Within r²SCAN+rVV10, an unsupported 12-cation-layer slab model of the (10-10) surface of α-Al2O3 (corundum, R-3c) (indexed on a 4.8 × 4.8 × 13.0 Å cell, with 2 × (O replaced by 2 F) on each face per 62 Å² cell) (remark: not checked against measurements) is found to have a spacing between cation layers 1 and 2 (counted from the surface, mean of both faces) of 1.329 Å, a spacing between cation layers 2 and 3 (counted from the surface, mean of both faces) of 1.423 Å, a spacing between cation layers 3 and 4 (counted from the surface, mean of both faces) of 1.350 Å, a spacing between cation layers 4 and 5 (counted from the surface, mean of both faces) of 1.379 Å, a spacing between cation layers 5 and 6 (counted from the surface, mean of both faces) of 1.365 Å and a spacing between cation layers 6 and 7 (counted from the surface, mean of both faces) of 1.375 Å.